{"compound": "cubic IrAl", "space_group": "Pm-3m", "system": "randomly located nitrogen interstitial defects (N_i), 11.8 defects per 100 lattice sites, starting position selected by DFT screening", "method": "DFT-PBEsol", "remark": "the interstitials may not be on their most stable site; many interstitials left their starting site; not fully relaxed", "typical spacing from one nitrogen atom to the closest other nitrogen atom [Å]": 2.85, "typical shortest N–Al distance for each N atom [Å]": 1.86, "typical shortest N–Ir distance for each N atom [Å]": 2.02, "typical spacing from one aluminum atom to the closest other aluminum atom [Å]": 2.89, "typical shortest Al–Ir distance for each Al atom [Å]": 2.50, "typical spacing from one iridium atom to the closest other iridium atom [Å]": 2.86}
{"compound": "reaction RhCp(CO)2* + O* → RhCp(CO)* + CO2* on Rh(100)", "method": "harmonic transition-state theory on RPBE//rev-vdW-DF2", "remark": "an adsorbate's ring lies on the surface, and has nearly left its metal; only an estimate, as no saddle converged", "log10 of the forward rate constant in s⁻¹ at 200 °C, per site at unit coverages": 1.0, "log10 of the forward rate constant in s⁻¹ at 300 °C, per site at unit coverages": 2.9, "log10 of the forward rate constant in s⁻¹ at 400 °C, per site at unit coverages": 4.3}
{"compound": "O atom in an interstitial position near the boundary between monoclinic HfO2(001) and amorphous SiO2", "system": "0.1 Å into the monoclinic HfO2 from interface 1, bonded to 1 O at charge +2, bonded to 2 Si at charge -2, Fermi level at the VBM of monoclinic HfO2, against O2 molecules", "method": "DFT (r2SCAN)", "remark": "one site in one model; includes a wider rearrangement of the stack; its depth differs with its charge; not checked against measurements", "formation energy of the defect with charge q = -1 [eV]": 2.12}
{"compound": "CoSi2", "space_group": "Fm-3m", "system": "H migration by the interstitial mechanism, no tunneling, under 1 bar of H2, as if the solution stayed dilute and no compound formed", "method": "RPBE + harmonic transition-state theory on rescaled r2SCAN geometries and vibrations", "remark": "not checked against measurements", "log₁₀ of the permeability Φ (atoms m⁻¹ s⁻¹) at 100 °C": 3.1, "log₁₀ of the permeability Φ (atoms m⁻¹ s⁻¹) at 400 °C": 10.2, "log₁₀ of the permeability Φ (atoms m⁻¹ s⁻¹) at 800 °C": 13.5}
{"compound": "gaseous MnCp(CO)(SMe2)⁻", "system": "in loosely held pieces, anion of: carbonyl(cyclopentadienyl)(dimethyl sulfide)manganese", "method": "ωB97M-V//ωB97X-D3(BJ)", "remark": "a ground state's spin is unsure; spin-contaminated", "ground-state 2S + 1 value": 4}
{"compound": "GaF3(01-12) with an extra GaF3 formula unit", "system": "reaction GaI2* + F* + HI(g) → GaI3* + HF(g) at the added Ga atom (originally bonded to 6 F), 2.01 nm^2 surface supercell", "method": "r2SCAN+rVV10", "remark": "not checked against measurements; a state may be metastable", "reaction energy ΔE for taking up the ligand [eV]": 0.04}
{"compound": "reaction Ru(Me-amd)2(CO)2* → Ru(CH3NC(CH3)NCH2)(Me-amd)(CO)2* + H* on Ru(10-15) precovered with 1.8 Me-amd per nm²", "system": "1.69 nm² cell, Me-amd: N,N'-dimethylacetamidinate", "method": "rev-vdW-DF2", "remark": "this method missed its lab check on clean surfaces' barriers", "activation energy from the adsorbed reactant [eV]": 0.70, "ETS relative to the gas-phase reactant [eV]": -3.32}
{"compound": "bixbyite In2O3", "space_group": "Ia-3", "system": "N on O's site next to interstitial H, net spin 1 μB at charge +1 and 0 μB at charge 0, in a metastable form at charge 0", "method": "DFT (r2SCAN)", "remark": "one charge is never the lowest (negative U); the host also self-traps holes; such barriers missed their lab check, and real ones can be far lower", "Marcus barrier for valence-band hole capture by the 0 charge state [eV]": 0.00}
{"compound": "cubic diamond (C)", "system": "Rh_C center, charge +1, atom: C with 4 C at 1.50 to 1.56 Å and 1 Rh at 2.57 Å, 2.6 Å from the defect", "method": "r2SCAN ΔSCF", "remark": "such values missed their lab check; one k-point can split like atoms by about 0.3 eV", "C 1s core-level binding energy shift from the defect-free crystal [eV]": 0.84, "initial-state contribution to the C 1s core-level shift relative to the perfect crystal [eV]": 0.91, "screening contribution to the C 1s binding-energy shift with respect to the pristine crystal [eV]": -0.07}
{"compound": "amorphous Al2O3 with a surface OH density of 7.2 nm⁻²", "system": "C atom (in a molecule with no bond to the surface; bonded to 3 C and Ru; one of 3 alike) of intact adsorbed (2,4-dimethylpentadienyl)(ethylcyclopentadienyl)ruthenium, 0.90 nm⁻² coverage", "method": "HSE06 ΔSCF on r2SCAN+rVV10 geometries", "remark": "not checked against measurements; one small patch, and a learned potential made the glass; the surface is metastable, as it has a lower form", "core-level C 1s binding-energy shift (relative to C bonded to 3 C and Ru in gaseous Ru(EtCp)(dmpd), a mean over 3 such atoms) [eV]": -0.28}
{"compound": "zinc-blende GaAs", "system": "Tc on Ga's site, net spin 1 μB at charge +1 and 0 μB at charge 0", "method": "DFT (r2SCAN)", "remark": "such barriers missed their lab check, and real ones can be far lower", "electron capture barrier Eb (classical, CCD, initial charge state q = +1) [eV]": 2.39, "classical hole capture barrier at charge 0 from the configuration coordinate diagram [eV]": 0.00, "Marcus barrier for valence-band hole capture by the 0 charge state [eV]": 0.00}
{"compound": "α-cristobalite SiO2 (101) with silanol number αOH = 4.9 nm⁻² (single silanols)", "system": "V atom (in C9H22O4V; bonded to 4 O, and to O of the surface) of the adsorbed product of the step O-H* + VO(OiPr)3 → O-V(OH)(OiPr)3*, 0.61 nm⁻² coverage", "method": "HSE06 ΔSCF on r2SCAN+rVV10 geometries", "remark": "its lab check passed, but had no case like this; its calibration, in a metal, may not carry over; the product may have lower forms; less sure for a transition metal in a compound", "BE(V 2p3/2) relative to E_vac of the surface prior to adsorption (single-line experimental calibration) [eV]": 523.58}
{"compound": "Ti diffusion along the Σ11 (113)[1-10] symmetric tilt grain boundary in fcc Ir", "method": "DFT-PBEsol", "remark": "the same calculation in r2SCAN missed its lab check", "activation energy for diffusion along [1-10] (including any defect formation energy) [eV]": 2.93, "activation energy for diffusion along [33-2] (including any defect formation energy) [eV]": 4.12, "change in diffusion activation energy from bulk to boundary (direction of lowest activation energy) [eV]": -1.87, "Ea,gb(min) − Ea,bulk + ΔE_seg [eV]": -1.87}
{"compound": "cyclo[CH2CH2CH2CH2CH2CH]* → cyclo[CH2CH2CH2CH2CHCH]* + H* on Pt(111)", "method": "optB88-vdW//rev-vdW-DF2", "remark": "the same calculation in rev-vdW-DF2 missed its lab check", "activation energy from the adsorbed reactant [eV]": 0.87}
{"compound": "hexagonal GaN", "space_group": "P63mc", "system": "knocked-on gallium atom, wurtzite phase, primary knock-on atom with 4 N nearest neighbors, 192-atom simulation cell, T = 0 K, initial velocity along [0.91 -0.22 -0.69 -1], 48° from the vector to a nearest neighbor, aimed 0.9 Å wide of the N atom 4.5 Å ahead, one 29.7 eV recoil event", "method": "DFT (r2SCAN)", "remark": "not checked against measurements", "excess energy of the relaxed damaged cell over the undamaged cell [eV]": 11.36}
{"compound": "cubic FeAl", "space_group": "Pm-3m", "system": "stretched along [110], otherwise unconstrained", "method": "DFT (r2SCAN)", "remark": "a lower, probably false magnetic state was set aside; run without spin, though a magnetic state lies lower at the highest stress; past the first instability in r2SCAN", "stored elastic energy at 7.5% elongation [meV per atom]": 56.3, "stored elastic energy at 10% elongation [meV per atom]": 96.1, "stored elastic energy at 12.5% elongation [meV per atom]": 144.3, "stored elastic energy at 15% elongation [meV per atom]": 199.4, "stored elastic energy at 17.5% elongation [meV per atom]": 260.1, "stored elastic energy at 20% elongation [meV per atom]": 324.8}